Calculated properties

cesium fluoride (CsF₂) in I4/mmm, +3.6% shear strain between [110] and [001] by PBEsol -> frequency of the lowest Γ-point optical mode (negative values denote imaginary frequencies) 109.1 cm^-1
titanium zinc carbide (Ti₃ZnC) in P6₃/mmc by PET-OMat-S (machine-learned potential) -> frequency of the lowest Γ-point optical mode (negative values denote imaginary frequencies) 108.6 cm^-1
Mo2Co3Pt in P-6m2 by EAM (force field) -> frequency of the lowest Γ-point optical mode (negative values denote imaginary frequencies) 42.84 cm^-1
VS₂IBr in P1̄, on the lattice of NbS2IBr by r2SCAN+D3(BJ) -> frequency of the lowest Γ-point optical mode (negative values denote imaginary frequencies) 58.41 cm^-1
potassium sulfhydrate (KHS) in P2₁/m by HSE12 -> frequency of the lowest Γ-point optical mode (negative values denote imaginary frequencies) 55.60 cm^-1
In₃Ga₃P₄Sb₂ in P3m1, +1.5% shear strain between [11-20] and [1-100] by r2SCAN -> frequency of the lowest Γ-point optical mode (negative values denote imaginary frequencies) 27.75 cm^-1
C3Si4Ge7 in R3m by PBEsol -> frequency of the lowest Γ-point optical mode (negative values denote imaginary frequencies) 46.76 cm^-1
CaZn₂SSe₂ in I4̄m2 by PET-OMAD-S (machine-learned potential) -> frequency of the lowest Γ-point optical mode (negative values denote imaginary frequencies) 28.45 cm^-1
BaPdGe3 in I4mm, at 1 GPa by r2SCAN -> frequency of the lowest Γ-point optical mode (negative values denote imaginary frequencies) 100.6 cm^-1
magnesium yttrium silicide (Mg₂YSi₂) in P4/mmm, +0.8% biaxial strain in the (001) plane by HSE06 -> frequency of the lowest Γ-point optical mode (negative values denote imaginary frequencies) 141.4 cm^-1
MgHgC₄N₄S₄ in I4̄ by r2SCAN -> frequency of the lowest Γ-point optical mode (negative values denote imaginary frequencies) 34.36 cm^-1
intermetallic Ca₃Zn in Pm3̄m, on the lattice of Ca3Mg by HSE06 (remark: doubtful) -> frequency of the lowest Γ-point optical mode (negative values denote imaginary frequencies) 27.82 cm^-1